Calculated properties

[vdW-DF-cx] cubic perovskite barium metatitanate, under uniaxial strain of +1% in the [110] direction: hole mass (harmonic mean over directions) = 1.113 m_e, energy relative to the unstrained cell = 1.158 meV/atom, uniaxial stress, positive in tension = 2.953 GPa